TASK gives Al4B3Sb7 (space group Imm2, No. 44) a hole effective mass (harmonic mean over directions) of 0.157 m₀.